HSE06 hybrid DFT run on Hf₂Te₃ [P2₁/m] finished: theoretical band-gap energy (incl. SOC) = 0.00 eV
r2SCAN meta-GGA run on CrHf₆Si₂ [P-62m] finished: magnitude of m_s(Cr) with SOC = 2.15 Bohr magnetons